Computed values

tetragonal Fe2Ni in I4/mmm, No. 139, under an applied pressure of 3 GPa by PBEsol -> net spin moment 1.76 μB per atom